Simulation summary

r²SCAN+rVV10 run on Si adatom on Nb(110) finished: distance to the closest Nb atom at the transition state for the easiest surface hop = 2.47 Å, saddle-point height over the outermost atom of the clean surface, lowest-energy hopping path = 1.78 Å, Bader charge at the transition state of the lowest-barrier hop = -0.71 e, absolute value of the Hirshfeld-projected spin moment on the adatom, easiest-hop TS = 0.00 μB